DFT results

compound & space group & case & method & remark & result \\
\hline
GeSi$_7$C$_7$Sn & Pmm2 & - & DFT (r2SCAN) & - & mean density of states in a window of roughly ±0.4 eV centred on E$_F$ 0.079 states/eV per atom \\
AlRu$_4$Nb$_2$Ti & R$\bar{3}$m & neutral antisite Ti on the Nb sublattice, simulation box of 32 atoms & MS0 & - & mean density of states in a window of roughly ±0.4 eV centred on E$_F$ 0.411 states/eV per atom \\
Sc$_2$FeSiSn & C2/m & - & DFT (PBEsol) & - & mean density of states in a window of roughly ±0.4 eV centred on E$_F$ 0.681 states/eV per atom \\
V$_2$UO$_6$ & P$\bar{3}$1m & Nb-for-vanadium substitution, 16.7% Nb doping & MVS & doubtful & mean density of states in a window of roughly ±0.4 eV centred on E$_F$ 0.460 states/eV per atom; spin polarization P close to the Fermi level 99.98 % \\
Co$_2$PtPdGe$_2$ & P4mm & neutral antisite Co on the Pd sublattice, simulation box of 24 atoms & DFT (r2SCAN) & - & mean density of states in a window of roughly ±0.4 eV centred on E$_F$ 0.509 states/eV per atom; spin polarization P close to the Fermi level -51.58 %; net spin magnetic moment per cell 8.44 μ_B; largest atomic spin magnetic moment 1.498 μ_B \\
Ti2MnRh2CoAl2 & P-4m2 & Ni substituting for Co, 1 in 4 & HISS & doubtful: the average over energy may be far from the value at the Fermi level itself, and can even change the other way & mean density of states in a window of roughly ±0.4 eV centred on E$_F$ 0.125 states/eV per atom \\
Sn$_5$Rh$_3$Y$_2$ & P2$_1$ & Cd-for-Sn substitution (site 5 of 5), 1 out of 20 & hybrid DFT (HSE06) & - & mean density of states in a window of roughly ±0.4 eV centred on E$_F$ 0.352 states/eV per atom \\
IrMoO5 & Amm2 & Nb substituting for Mo, 1 in 4 & r²SCAN+rVV10+SOC & doubtful: the average over energy may be far from the value at the Fermi level itself, and can even change the other way & mean density of states in a window of roughly ±0.4 eV centred on E$_F$ 0.262 states/eV per atom \\